{"formula": "monoclinic ZrO₂(1̄11) hydroxylated to 4.5 bridged OH groups/nm²", "case": "N atom (in C9H17N2O3Zr; bonded to 2 C and Zr, and to Zr of the surface; one of 2 alike) of the adsorbed product of the step O-Zr(C5H5)(NMe2)2* + O3 → O-Zr(NMe2)2(C5H5O3)* (earlier: ZrCp(NMe2)3 binds at O-H and loses NMe2 as HNMe2), adsorption density 0.75 nm⁻²", "xc": "r2SCAN on r2SCAN+rVV10 geometries", "remark": "the product may have lower forms", "ground-state Bader charge of N [e]": -1.30, "Bader charge of N with the core hole (hole charge included) [e]": -1.22, "Bader electron gain ΔN of the adsorbate in response to core ionization (overestimates the transferred charge)": 0.23, "max–min spread in initial-state N 1s chemical shifts among like atoms [eV]": 0.06}
{"formula": "perovskite SrTiO₃/CaZrO₃ (111) superlattice", "case": "1 and 1 cation planes in turn, stress-free, space group Pc, pseudocubic axes a ≤ b ≤ c", "xc": "GGA-PBEsol", "remark": "the same calculation in PBEsol on the r2SCAN+rVV10 structure missed its lab check", "ε∞,aa": 5.36, "ε∞ along b": 5.38, "high-frequency relative permittivity parallel to the c axis": 5.38}
{"formula": "AlMe3 adsorbed on aminated monoclinic HfO2(001), with 3.8 bridging NH2 and 3.8 bridging OH per nm²", "case": "coverage 0.95 per nm², intact", "xc": "RPA@PBEsol//r2SCAN+rVV10", "remark": "not checked against measurements; counts from the monomer, though the vapour can be largely dimers; the surface is metastable, as it has a lower form", "electronic adsorption energy ΔE_ads, exothermic negative [eV]": -1.32}
{"formula": "bare GaN(10-10)", "case": "O atom (in C5H7O2; bonded to C, and to Ga of the surface; one of 2 alike) of reacted acetylacetone (enol) (split into C5H7O2 (on Ga) and H (on N)), coverage 1.01 per nm²", "xc": "r2SCAN ΔSCF on r2SCAN+rVV10 geometries", "remark": "its lab check passed, but had no case like this; other products may be lower", "O 1s core-level binding energy (CLBE, from the surface's pre-adsorption vacuum level, aligned to one measured peak) [eV]": 536.69}
{"formula": "Si–Si bond cleavage in the silicon cluster model Si(SiH₃)(OH)₂-SiH₃ by OH⁻ in the presence of N(CH₃)₄⁺ in aqueous solution", "case": "3 additional explicit water molecules, 1 M preassociated etchant, associative pathway", "xc": "ωB97M-V/SMD//B3LYP-D4", "remark": "this method missed its lab check", "Gibbs free energy barrier at 25 °C (largest rise from the reactants or any preceding minimum) [kJ/mol]": 52.8, "common logarithm of the transition-state theory (TST) rate per bond per second with 1 molar pre-associated etchant at 25 °C": 3.6}
{"formula": "the aqueous reaction HF + SiF2(OSiH3)2 → SiF3(OSiH3) + SiH3(OH)", "case": "undissociated molecules at 1 mol/L in pure water, no explicit solvent", "xc": "ωB97M-V/C-PCM//B3LYP-D4", "remark": "checked against only a few measurements", "reaction Gibbs energy ΔrG at 25 °C [kJ/mol]": -10.6}
{"formula": "one Co atom on a free-standing pristine HfS₂ monolayer with the octahedral 1T structure", "xc": "r2SCAN+rVV10", "remark": "this method missed its lab check", "binding energy at the most stable site, relative to the free atom (positive = bound) [eV]": 3.54, "ETS (through-sheet penetration, free atom = 0) [eV]": -1.12, "E_f at the lowest-energy site (μ_Co = bulk Co) [eV]": 1.35, "energy of the penetration transition state referenced to bulk Co [eV]": 3.77}
{"formula": "amorphous In-Ga-Zn-O (In:Ga:Zn = 2:3:1)", "case": "In atom (bonded to 6 O at 2.09 to 2.37 Å), undefected host, quenched structure no. 2", "xc": "HSE06 on r2SCAN geometries", "remark": "such values missed their lab check, which had only other elements; a learned potential made the glass", "¹¹⁵In quadrupolar coupling constant C_Q [MHz]": 317}
{"formula": "bare Ru(0001)", "case": "reaction Hf(NEtMe)4 → C12H31HfN4* + H* (by C-H scission; Hf(NEtMe)4 = tetrakis(ethylmethylamido)hafnium) at a full inhibitor layer of aniline (bound by aniline → C6H6N* + ½ H2; 1.9 per nm²), 1.57 nm² cell, gas at 10 Pa", "xc": "transition-state theory on r2SCAN+rVV10", "remark": "not checked against measurements; assumes that the H is carried off; with estimated vibrations", "log10 of the site-normalized net reaction rate in s⁻¹ at 150 °C, with competing channels neglected": -1.0, "log10 of the site-normalized net reaction rate in s⁻¹ at 250 °C, with competing channels neglected": -2.1, "log10 of the site-normalized net reaction rate in s⁻¹ at 350 °C, with competing channels neglected": -2.9}
{"formula": "amorphous In-Ga-Zn-O (In:Ga:Zn = 1:2:1)", "case": "O atom (neighbours Zn at 1.92 Å (which has 4 O), In at 2.05 Å (5 O), In at 2.09 Å (5 O); 3.07 Å from the defect) at an O vacancy (charge +1; the missing O was bonded to 2 In, 1 Ga and 1 Zn; nearest metals Zn at 2.1 Å, In at 2.2 Å, In at 2.3 Å, Ga at 2.5 Å and In at 3.3 Å)", "xc": "HSE06 on r2SCAN geometries", "remark": "a learned potential made the glass; this form is never the stable one in HSE06", "s contribution to the local spin moment in the PAW sphere [electrons]": 0.005, "np↑ − np↓ within the atomic PAW sphere [electrons]": 0.035}
{"formula": "CH₃N(CH₂)NH₂(a) → CH₃N(CH)NH₂(a) + H(a) on the Rh(111) facet", "xc": "optB88-vdW//rev-vdW-DF2", "remark": "the same calculation in rev-vdW-DF2 missed its lab check", "activation barrier relative to the adsorbed reactant [eV]": 0.72}
{"formula": "amorphous Al2O3 with 7.2 OH per nm²", "case": "reaction O-H* + MoOCl4 → O-MoOCl3* + HCl at a full inhibitor layer of bis(dimethylamino)dimethylsilane (bound by SiMe2(NMe2)2 + H* → SiC4H12N* + C2H7N; 1.8 per nm²), less one molecule per cell,, 1.11 nm² cell", "xc": "r2SCAN+rVV10", "remark": "one patch of a glass that a learned potential made; the slab has a lower form", "reacting H–Cl bond distance at the saddle point [Å]": 1.55, "reacting Mo–O bond distance at the saddle point [Å]": 1.93, "reacting O–H bond distance at the saddle point [Å]": 1.21, "reacting Mo–Cl bond distance at the saddle point [Å]": 2.93}
{"formula": "the gas-phase protolysis MoOF4 + CH3OH → MoO(CH3O)F3 + HF", "xc": "transition-state theory with Eckart tunneling on PW6B95-D3(BJ)//ωB97X-D3(BJ)", "remark": "the same calculation in ωB97M-V missed its lab check on rates", "log₁₀[k∞(100 °C)/(cm³ molec⁻¹ s⁻¹)]": -15.7, "log₁₀[k∞(200 °C)/(cm³ molec⁻¹ s⁻¹)]": -15.4, "log₁₀[k∞(300 °C)/(cm³ molec⁻¹ s⁻¹)]": -15.1, "log₁₀[k∞(400 °C)/(cm³ molec⁻¹ s⁻¹)]": -14.9}
{"formula": "the reaction NH3* + I* → NH2* + HI* on Ni/Si-terminated NiSi(111)", "xc": "harmonic transition-state theory on optB88-vdW//rev-vdW-DF2", "remark": "the same calculation in rev-vdW-DF2 missed its lab check on barriers", "log10 of the forward rate constant in site⁻¹ s⁻¹ at 200 °C and unit coverages": 0.8, "log10 of the forward rate constant in site⁻¹ s⁻¹ at 300 °C and unit coverages": 3.2, "log10 of the forward rate constant in site⁻¹ s⁻¹ at 400 °C and unit coverages": 4.9, "log10 of the reverse rate constant in s⁻¹ at 300 °C, per site at unit coverages": 12.3}
{"formula": "amorphous indium zinc oxide with an atomic In:Zn ratio of 1:3", "case": "O atom (bonded to 4 Zn at 1.98 to 2.14 Å), undefected host, quenched structure no. 1", "xc": "LAK on r2SCAN geometries", "remark": "such values missed their lab check; a learned potential made the glass", "¹⁷O QCC (C_Q) [MHz]": -1.71}
{"formula": "amorphous In-Ga-Zn oxide (In:Ga:Zn = 5:1:3)", "case": "O atom (neighbours Zn at 1.95 Å (which has 4 O), Zn at 2.08 Å (5 O), In at 2.20 Å (5 O), In at 2.22 Å (6 O); 2.41 Å from the defect) at interstitial H (charge 0; as H on metal; nearest metals Zn at 1.8 Å, In at 2.0 Å, In at 2.7 Å, Zn at 2.9 Å and Zn at 3.6 Å)", "xc": "LAK on r2SCAN geometries", "remark": "a learned potential made the glass; the structure isn't a minimum in HSE06; this form is never the stable one in HSE06", "s contribution to the local spin moment in the PAW sphere [electrons]": 0.006, "np↑ − np↓ within the atomic PAW sphere [electrons]": 0.153}
{"formula": "zinc-blende GaAs", "sg": "F-43m", "case": "vacancy of As next to a vacancy of Ga, charge +1, spin 1/2, about Cs symmetry, nucleus: As with 4 Ga at 2.45 to 2.47 Å, 4.06 Å from the atom with the most spin", "xc": "DD-PBE0 on HSE06 geometries", "remark": "sensitive to the k-mesh; the isotropic part lacks core polarization", "⁷⁵As isotropic hyperfine coupling constant a_iso [MHz]": 10.8, "⁷⁵As anisotropic hyperfine constant b (A∥ = a + 2b) [MHz]": 16.7}
{"formula": "4H-silicon carbide", "sg": "No. 186", "case": "Ni_Si, 4H polytype, charge 0, spin 1, on the hexagonal site of Si, about Cs symmetry, nucleus: C with 3 Si at 1.86 Å and 1 Ni at 1.95 Å, 1.95 Å from the atom with the most spin", "xc": "r2SCAN on HSE06 geometries", "remark": "in a test radical the isotropic part was over 25% off the all-electron value", "¹³C isotropic hyperfine parameter a_iso [MHz]": 30.8, "anisotropic ¹³C HFC A_aniso (A∥ = A_iso + 2A_aniso) [MHz]": 11.2}
{"formula": "gaseous RhF(OH)⁻", "case": "triplet, anion of: fluoro(hydroxo)rhodium", "xc": "ωB97X-D3(BJ)", "harmonic vibrational wavenumber (mode 1 of 6, in increasing order) [cm-1]": 116, "harmonic vibrational wavenumber (mode 2 of 6, in increasing order) [cm-1]": 128, "harmonic vibrational wavenumber (mode 3 of 6, in increasing order) [cm-1]": 449, "harmonic vibrational wavenumber (mode 4 of 6, in increasing order) [cm-1]": 545, "harmonic vibrational wavenumber (mode 5 of 6, in increasing order) [cm-1]": 562, "harmonic vibrational wavenumber (mode 6 of 6, in increasing order) [cm-1]": 3888}
{"formula": "amorphous Ga2O3", "case": "Ga atom (bonded to 6 O; to 5 O without the defect; 3.71 Å from the defect) at an O vacancy (charge 0; the missing O was bonded to 3 Ga; nearest metals Ga at 1.4 Å, Ga at 1.5 Å, Ga at 2.3 Å, Ga at 3.2 Å and Ga at 3.6 Å)", "xc": "HSE06 on r2SCAN geometries", "remark": "such values missed their lab check; a learned potential made the glass", "quadrupole interaction constant C_Q of the ⁷¹Ga nucleus [MHz]": 17.9}
{"formula": "W ad-cluster of 2 atoms on Ta(110)", "case": "lowest total energy among the structures sampled, no cluster-surface reaction", "xc": "r2SCAN+rVV10", "remark": "this method missed its lab check", "−E_form per atom of the adsorbed cluster, relative to isolated adatoms (positive = stable) [eV]": 0.25, "energy required to detach a single atom from the cluster onto the bare surface as an isolated adatom [eV]": 0.49, "E_f/atom, referenced to the bulk metal [eV]": 1.61, "mean adsorption energy per atom relative to free atoms (positive = exothermic) [eV]": 6.74}
{"formula": "reaction TiI* → Ti* + I* on Si-terminated C54-TiSi2(111) precovered with 8.8 Si per nm²", "case": "simulation cell of 1.36 nm² in the surface plane", "xc": "r2SCAN+rVV10//rev-vdW-DF2", "remark": "the same calculation in rev-vdW-DF2 missed its lab check on clean surfaces' barriers; no saddle was found on the path", "energy barrier of the proposed pathway from the adsorbed reactant [eV]": 0.93, "ΔE from the separately adsorbed products to the top of the proposed path [eV]": 0.22, "highest energy along the proposed pathway minus the clean-surface value, both relative to the gas phase [eV]": -0.08}
{"formula": "the aqueous cleavage of the Si-O bond of Si(OH)3-OSiF3 (a cluster model of SiO2) by water", "case": "3 further explicit waters, in pure water, associative path", "xc": "r2SCAN-D4/SMD//B3LYP-D4", "remark": "this method missed its lab check; the change with temperature is unreliable", "base-10 logarithm of the per-bond Eyring rate (s⁻¹) in neat water at 80 °C": 1.7, "base-10 logarithm of the per-bond Eyring rate (s⁻¹) in neat water at 160 °C": 2.0}
{"formula": "Si(111), with one F on each top Si atom", "case": "etch step (*Si)3SiF + H2O(g) + H2O(g) → (*Si)3Si(OH) + HF(g) + H2O(g) (H2O replacing F, with a second H2O as the proton's relay), 1.15 nm² cell", "xc": "r2SCAN+rVV10", "r(Si-O) at the TS, bond formed [Å]": 1.70, "r(O-H) at the TS, bond formed [Å]": 0.99, "r(F-H) at the TS, bond formed [Å]": 1.21, "O-H distance at the transition state, a bond that the reaction breaks, shorter of two [Å]": 1.15, "O-H distance at the transition state, a bond that the reaction breaks, longer of two [Å]": 1.79, "Si-F separation at the saddle point (bond broken in the reaction) [Å]": 2.02}
{"formula": "CH₃I adsorbed on the Si-terminated (101̄1) surface of hexagonal MoSi₂", "xc": "rev-vdW-DF2", "remark": "this method missed its lab check", "adsorbate binding energy (negative = attractive) [eV]": -0.51, "formation energy relative to CH₄(g), HI(g) and H₂(g) [eV]": 0.15}
{"formula": "amorphous In-Ga-Zn-O (In:Ga:Zn = 1:1:2)", "case": "O atom (bonded to 1 Ga and 3 Zn; to 1 Ga and 2 Zn without the defect; 2.60 Å from the defect) at interstitial H (charge -1; as H on metal; nearest metals Zn at 1.7 Å, In at 1.9 Å, Ga at 2.9 Å, Zn at 3.4 Å and Zn at 3.5 Å)", "xc": "LAK on r2SCAN geometries", "remark": "such values missed their lab check; a learned potential made the glass; usually not the lowest form at this charge", "¹⁷O QCC (C_Q) [MHz]": -2.40}
{"formula": "zirconium nitride", "sg": "No. 225", "case": "Sn_N", "xc": "optB86b-vdW on r2SCAN geometries", "remark": "not checked against measurements", "defect formation energy of dissolved Sn, chemical potentials set by bulk Sn and N₂ [eV]": 10.06}
{"formula": "gas-phase dissociation Al(nPr)Cl⁺ → Al(nPr)⁺ + Cl", "xc": "ωB97M-V//ωB97X-D3(BJ)", "remark": "not checked against measurements", "ΔE of dissociation at 0 K [eV]": 4.46}
{"formula": "process e⁻ + AsH₂(SiH₃) → AsH₂ + SiH₃⁻ (dissociative attachment, gas phase)", "xc": "PBE0-D3(BJ)//ωB97X-D3(BJ)", "remark": "not checked against measurements", "thermodynamic threshold energy at 0 K [eV]": 1.41}
{"formula": "amorphous In-Ga-Zn-O (In:Ga:Zn = 2:2:1)", "case": "O atom (bonded to 1 In and 2 Ga at 1.83 to 2.11 Å), undefected host, quenched structure no. 7", "xc": "HSE06 on r2SCAN geometries", "remark": "such values missed their lab check; a learned potential made the glass", "¹⁷O QCC (C_Q) [MHz]": 6.18}
{"formula": "Hf₀.₅Zr₀.₅O₂ (polar orthorhombic, No. 29) doped with Ca and W on 6.25% and 6.25% of the cation sites respectively", "case": "cell and ions relaxed to zero stress, single Hf₁₄Zr₁₄Ca₂W₂O₆₄ SQS cell", "xc": "HSE", "remark": "not checked against measurements", "tr(ε∞)/3": 4.58}
{"formula": "interstitial H atom in the vicinity of the a-HfO₂/a-InGaZnO₄ interface", "case": "1.8 Å from interface 1 in a-HfO₂, bonded to 1 O for q = +1 and to 1 In + 1 Zn for q = -1", "xc": "TASK", "remark": "one site in one model; shallow levels aren't counted", "stable charge state across the a-InGaZnO₄ band gap [e]": 1}